DFT results

| crystal | symmetry | method | remark | result |
|---|---|---|---|---|
| Li3AuCl4 | R3m | DFT (r2SCAN) | - | energy of formation -1.53 eV per atom |
| PdPtSe₃S | P1, #1 | rev-vdW-DF2 | doubtful: it relaxed to a cell whose proportions differ from the given one's by over 8% | volume 21.7 Å³ per atom |
| Cs2ZrI3Cl3 | Fmm2 | DFT (r2SCAN) | - | energy of formation -1.96 eV per atom |
| PuFe2 | P63/mmc | DFT (PBEsol) | without LO-TO splitting | top optical phonon 368 cm⁻¹ |